Simulation summary

PbBi2ThSi3O12 (100) surface [#198] by r2SCAN -> surface energy γ 0.79 J/m2
MgZnB24C4 (011) surface [#44] by r2SCAN (remark: may be polar) -> surface energy γ 2.95 J/m2
V4NiB4 [Immm], (010) surface, no spin by PBEsol -> surface energy γ 3.27 J/m2
Li2MgCrRe2B6P12 (0001) surface [#157], spin-unpolarized by r2SCAN (remark: may be polar) -> surface energy γ 1.66 J/m2
ScCuAl4 (001) surface [#139] by r2SCAN -> surface energy γ 1.45 J/m2
In4Se [I4/m], (210) surface by r2SCAN+rVV10 -> surface energy γ 0.46 J/m2
CsBr2Cl5 [P-1], (110) surface by r2SCAN+rVV10 -> surface energy γ 0.17 J/m2
BONH2 [P-1], (012) surface by r2SCAN+rVV10 -> surface energy γ 0.21 J/m2
CuHg3GaTe5 (101) surface [#20] by r2SCAN+rVV10 -> surface energy γ 0.34 J/m2
cubic RuTe2 (110) surface by r2SCAN -> surface energy γ 1.17 J/m2
Nd2NiRh3Ge4 [P-4m2], (104) surface, no spin by r2SCAN -> surface energy γ 1.29 J/m2
V3B8 [Fmmm], (111) surface by r2SCAN -> surface energy γ 2.71 J/m2
B4O5N3H7 (010) surface [#4] by r2SCAN+rVV10 (remark: may be polar) -> surface energy γ 0.27 J/m2
Y2Cu3Zn8Ga6 (01-11) surface [#166] by PBEsol -> surface energy γ 1.10 J/m2
ordered IrSb2.25As0.75 (11-20) surface [#146] by r2SCAN -> surface energy γ 1.11 J/m2
Y3Zn2Al2Si4 (10-14) surface [#194] by r2SCAN -> surface energy γ 1.30 J/m2